{"compound": "baddeleyite-type hafnia", "system": "N–Sr defect pair (N(O)–Sr(Hf)), charge state -1, at the O site coordinated by 3 Hf at 2.04–2.14 Å", "method": "r2SCAN meta-GGA", "average partial charge from Bader analysis of 2 oxygen atoms 3.1 Å away from the defect center [e]": -1.34, "q_Bader(O) for one atom 3.5 Å from the defect center [e]": -1.36, "q_Bader(Hf) for one atom 3.5 Å from the defect center [e]": 2.64, "average partial charge from Bader analysis of 2 oxygen atoms 3.9 Å away from the defect center [e]": -1.34}
{"compound": "clean RuAl(110) slab", "system": "O atom (bonded to C, and to Ru of the surface; one of 2 alike) of intact adsorbed dicobalt hexacarbonyl tert-butylacetylene, adsorbed at a surface density of 1.00 × 10¹⁴ per cm²", "method": "r2SCAN on r2SCAN+rVV10 geometries", "remark": "partly dissociated, with a bond stretched by over 18%; at best metastable, as a reacted form is lower", "ground-state QTAIM charge of O [e]": -1.13, "QTAIM charge of O in the presence of the core hole, including the hole's charge [e]": -0.76, "adsorbate's uptake of Bader electrons in response to core ionisation (overstates the charge transfer)": 0.92, "full span of initial-state O 1s XPS shifts within the set of like atoms (highest − lowest) [eV]": 0.05}
{"compound": "hydroxyl-terminated hexagonal La2O3(0001) with a surface OH density of 10.0 nm⁻²", "system": "surface O atom (bonded to 2 H and 2 La; donating 2 H bonds to O; 0.2 Å above the adsorbate-free surface's top heavy atom) beside reacted SiH2I2 (split into H2ISi (on O) and I (on La)), adsorbed at a surface density of 0.83 × 10¹⁴ per cm²", "method": "r2SCAN on r2SCAN+rVV10 geometries", "remark": "one of several forms of this termination; the surface is metastable, as it has a lower form; other products may be lower", "ground-state QTAIM charge of O [e]": -1.37}
{"compound": "pristine Ta(110)", "system": "O atom (bonded to 3 Ta of the surface) of reacted CO2 (split into CO (on Ta) and O (on Ta)), adsorbed at a surface density of 0.81 × 10¹⁴ per cm²", "method": "r2SCAN on r2SCAN+rVV10 geometries", "remark": "other products may be lower", "ground-state QTAIM charge of O [e]": -1.24, "QTAIM charge of O in the presence of the core hole, including the hole's charge [e]": -0.81, "adsorbate's uptake of Bader electrons in response to core ionisation (overstates the charge transfer)": 0.56}
{"compound": "surface-hydroxylated (0001) α-Al2O3 (areal density of bridging OH = 15.3 nm⁻²)", "system": "surface O atom (bonded to H and 2 Al, and to Al of the adsorbate; level with the adsorbate-free surface's top heavy atom) beside the adsorbed product of the step O-AlMeCl* + O3 → O-AlCl(CH2-OOOH)* (earlier: AlMe2Cl monomer binds at O-H and loses Me as CH4), adsorbed at a surface density of 0.73 × 10¹⁴ per cm²", "method": "r2SCAN on r2SCAN+rVV10 geometries", "remark": "the product may have lower forms", "ground-state QTAIM charge of O [e]": -1.51, "QTAIM charge of O in the presence of the core hole, including the hole's charge [e]": -0.95}
{"compound": "α-cristobalite SiO2(101) with 2.4 OSiMe3 and 2.4 OH per nm²", "system": "O atom (in CH2O; bonded to C, and to Si of the surface; accepting an H bond from O) of reacted HCHO (turned into C2H5O (with CH3 from the slab, on Si)), coverage 0.61 per nm²", "method": "r2SCAN on r2SCAN+rVV10 geometries", "remark": "one of several forms of this termination; other products may be lower", "ground-state QTAIM charge of O [e]": -1.39, "QTAIM charge of O in the presence of the core hole, including the hole's charge [e]": -0.79, "adsorbate's uptake of Bader electrons in response to core ionisation (overstates the charge transfer)": 0.39}
{"compound": "monoclinic gallium(III) oxide", "system": "Ag incorporated on the Ga sublattice, charge +2, on the Ga site with 6 O at 1.94 to 2.07 Å, atom: O with 2 Ga at 1.89 to 2.00 Å and 1 Ag at 2.02 Å, 2.0 Å from the defect", "method": "r2SCAN meta-GGA", "O Bader charge q (ground state) [e]": -1.03}
{"compound": "rhombohedral LAO", "space_group": "R-3c, No. 167", "system": "Ca–N defect pair (Ca(La)–N(O)), charge state +2", "method": "r2SCAN meta-GGA", "average partial charge from Bader analysis of 2 oxygen atoms 3.4 Å away from the defect center [e]": -1.58, "average partial charge from Bader analysis of 4 oxygen atoms 3.6 Å away from the defect center [e]": -1.56, "q_Bader(O) for one atom 4.0 Å from the defect center [e]": -1.58, "q_Bader(O) for one atom 4.1 Å from the defect center [e]": -1.56, "q_Bader(O) for one atom 4.5 Å from the defect center [e]": -1.57}
{"compound": "(OH + H)/Si0.5Ge0.5(100) (Si–OH and Ge–H on each dimer, alternate sides of the row)", "system": "O atom (bonded to 2 Si of the surface) of reacted N2O (split into N2 (with no bond to the surface) and O (on Si)), adsorbed at a surface density of 0.82 × 10¹⁴ per cm²", "method": "r2SCAN on r2SCAN+rVV10 geometries", "remark": "one random arrangement of the alloy; other products may be lower", "ground-state QTAIM charge of O [e]": -1.64, "QTAIM charge of O in the presence of the core hole, including the hole's charge [e]": -0.97, "adsorbate's uptake of Bader electrons in response to core ionisation (overstates the charge transfer)": 0.32}
{"compound": "(0001)-oriented β-Si3N4 with surface concentrations of 6.0 × 10¹⁴ NH2/cm² and 6.0 × 10¹⁴ NH/cm²", "system": "O atom (in C2CoNO3; bonded to N) of the adsorbed product of the step Co(CO)3(NO) → Co(CO)2(NO)* + CO, adsorbed at a surface density of 0.67 × 10¹⁴ per cm²", "method": "r2SCAN on r2SCAN+rVV10 geometries", "remark": "the product may have lower forms; less sure, as electrons probably drifted into a level that the hole pulls down", "QTAIM charge of O in the presence of the core hole, including the hole's charge [e]": -0.42, "adsorbate's uptake of Bader electrons in response to core ionisation (overstates the charge transfer)": 0.22}
{"compound": "clean InP(110) slab", "system": "O atom (bonded to P of the surface) of reacted N2O (split into N2 (with no bond to the surface) and O (on P)), adsorbed at a surface density of 0.68 × 10¹⁴ per cm²", "method": "r2SCAN on r2SCAN+rVV10 geometries", "remark": "other products may be lower", "ground-state QTAIM charge of O [e]": -1.40, "QTAIM charge of O in the presence of the core hole, including the hole's charge [e]": -0.85, "adsorbate's uptake of Bader electrons in response to core ionisation (overstates the charge transfer)": 0.43}
{"compound": "bixbyite In2O3", "space_group": "Ia-3", "system": "Mo on In's site next to N on O's site, charge +2, on the In site with 6 O at 2.13 to 2.23 Å", "method": "r2SCAN meta-GGA", "q_Bader(O) for one atom 2.1 Å from the defect center [e]": -1.19, "O QTAIM charge (single atom, 2.3 Å from the defect centre, lower-valued of 2 site types there) [e]": -1.27, "Bader charge of one O atom 2.3 Å from the defect center (higher value of the 2 types at that distance) [e]": -1.17, "q_Bader(O) for one atom 2.4 Å from the defect center [e]": -1.18, "q_Bader(In) for one atom 2.8 Å from the defect center [e]": 1.92, "average partial charge from Bader analysis of 2 indium atoms 3.0 Å away from the defect center [e]": 1.92}
{"compound": "bare Al(111)", "system": "O atom (in C3NiO3; bonded to C; one of 3 alike) of the adsorbed product of the step Ni(CO)4 → Ni(CO)3* + CO*, coverage 0.91 per nm²", "method": "r2SCAN on r2SCAN+rVV10 geometries", "remark": "the product may have lower forms", "ground-state QTAIM charge of O [e]": -1.15, "QTAIM charge of O in the presence of the core hole, including the hole's charge [e]": -0.74, "adsorbate's uptake of Bader electrons in response to core ionisation (overstates the charge transfer)": 0.84}
{"compound": "bare Si(100) slab with p(2×2) dimer buckling", "system": "O atom (in O4Ru; bonded to Ru, and to Si of the surface; O-Ru 2.04 Å, O-surface Si 1.60 Å; one of 2 alike) of reacted RuO4 (inserted into a surface Si-Si bond), adsorbed at a surface density of 0.85 × 10¹⁴ per cm²", "method": "r2SCAN on r2SCAN+rVV10 geometries", "remark": "other products may be lower", "ground-state QTAIM charge of O [e]": -1.31, "QTAIM charge of O in the presence of the core hole, including the hole's charge [e]": -0.82, "adsorbate's uptake of Bader electrons in response to core ionisation (overstates the charge transfer)": 0.44}
{"compound": "ordered Hf0.5Zr0.5O2", "space_group": "Pc, No. 7", "system": "Sr–Sr defect pair (Sr(Hf)–Sr(Hf)), defect with net charge -2 in the polar orthorhombic polymorph, (001) planes occupied alternately by hafnium and zirconium", "method": "r2SCAN meta-GGA", "q_Bader(O) for one atom 4.0 Å from the defect center [e]": -1.33, "average partial charge from Bader analysis of 2 oxygen atoms 4.2 Å away from the defect center [e]": -1.34}
{"compound": "cubic yttria", "system": "Hf–vacancy defect pair (Hf(Y)–Va(O)), charge state -1, at the Y site coordinated by 6 O at 2.25–2.33 Å", "method": "r2SCAN meta-GGA", "remark": "the vacancy's electrons may be shared out unevenly", "q_Bader(O) for one atom 5.2 Å from the defect center [e]": -1.47, "q_Bader(O) for one atom 5.3 Å from the defect center [e]": -1.47, "q_Bader(O) for one atom 5.5 Å from the defect center [e]": -1.47, "q_Bader(O) for one atom 6.5 Å from the defect center [e]": -1.47}
{"compound": "amorphous InGaZnO4 with 6.9 OH per nm²", "system": "surface O atom (bonded to Zn and 2 Ga, and to Hf of the adsorbate; 0.6 Å below the adsorbate-free surface's top heavy atom) beside the adsorbed product of the step O-H* + O-Hf(NEtMe)3* → (O)2Hf(NEtMe)2* + HNEtMe (earlier: Hf(NEtMe)4 binds at O-H and loses NEtMe as HNEtMe), coverage 0.86 per nm²", "method": "r2SCAN on r2SCAN+rVV10 geometries", "remark": "one small patch, and a learned potential made the glass; the surface is metastable, as it has a lower form; the product may have lower forms", "ground-state QTAIM charge of O [e]": -1.32, "QTAIM charge of O in the presence of the core hole, including the hole's charge [e]": -0.82}
{"compound": "Nb2N", "space_group": "P-31m", "system": "interstitial O, most stable site, O next to 6 Nb and 2 N", "method": "r2SCAN meta-GGA", "O Bader charge [e]": -1.37, "volume of the O atom's Bader basin [Å3]": 8.6}
{"compound": "tetragonal SrTiO3", "space_group": "I4/mcm", "system": "Na on Sr's site, charge -1", "method": "r2SCAN meta-GGA", "average partial charge from Bader analysis of 6 oxygen atoms 2.7 Å away from the defect center [e]": -1.30, "average partial charge from Bader analysis of 6 oxygen atoms 2.9 Å away from the defect center [e]": -1.30, "average partial charge from Bader analysis of 3 titanium atoms 3.3 Å away from the defect center [e]": 2.30, "average partial charge from Bader analysis of 2 strontium atoms 3.9 Å away from the defect center [e]": 1.63, "q_Bader(Sr) for one atom 4.0 Å from the defect center [e]": 1.63}
{"compound": "clean TiN(100) slab", "system": "O atom (in C11H10Co2O5; bonded to C, and to Ti of the surface; O-C 1.19 Å, O-surface Ti 2.28 Å; one of 3 alike) of the adsorbed product of the step CCTBA → CO* + C11H10Co2O5* (CCTBA dissociates at its Co-C bond), adsorbed at a surface density of 0.86 × 10¹⁴ per cm²", "method": "r2SCAN on r2SCAN+rVV10 geometries", "remark": "the product may have lower forms", "ground-state QTAIM charge of O [e]": -1.26, "QTAIM charge of O in the presence of the core hole, including the hole's charge [e]": -0.78, "adsorbate's uptake of Bader electrons in response to core ionisation (overstates the charge transfer)": 0.59, "full span of initial-state O 1s XPS shifts within the set of like atoms (highest − lowest) [eV]": 0.23}
{"compound": "monoclinic zirconium dioxide", "space_group": "P2_1/c, No. 14", "system": "Ge–Ti defect pair (Ge(Zr)–Ti(Zr)), charge state -2", "method": "r2SCAN meta-GGA", "q_Bader(O) for one atom 4.4 Å from the defect center [e]": -1.31, "q_Bader(Zr) for one atom 5.2 Å from the defect center [e]": 2.67, "q_Bader(O) for one atom 6.1 Å from the defect center [e]": -1.30}
{"compound": "ZrN (zirconium nitride)", "space_group": "Fm-3m, No. 225", "system": "O trapped at a vacancy of Zr, O coordination: 3 Zr + 4 N", "method": "r2SCAN meta-GGA", "O Bader charge [e]": -1.14, "volume of the O atom's Bader basin [Å3]": 10.2}
{"compound": "clean In0.5Ga0.5As(110) slab", "system": "O atom (in O2; bonded to O, and to As of the surface) of reacted O3 (split into O2 (on As and Ga) and O (on As and Ga)), adsorbed at a surface density of 0.69 × 10¹⁴ per cm²", "method": "r2SCAN on r2SCAN+rVV10 geometries", "remark": "the alloy is an ordered stand-in; other products may be lower", "ground-state QTAIM charge of O [e]": -0.60}
{"compound": "(001)-oriented anatase TiO2 after surface hydroxylation (4.7 × 10¹⁴ terminal OH groups/cm²)", "system": "surface O atom (bonded to H and 2 Ti; 1.2 Å below the adsorbate-free surface's top heavy atom) beside reacted NF3 (split into NO (with O from the slab, with no bond to the surface) and 3 × F (on Ti)), adsorbed at a surface density of 0.78 × 10¹⁴ per cm²", "method": "r2SCAN on r2SCAN+rVV10 geometries", "remark": "the real surface's full reconstruction is left out; other products may be lower", "ground-state QTAIM charge of O [e]": -1.26, "QTAIM charge of O in the presence of the core hole, including the hole's charge [e]": -0.84}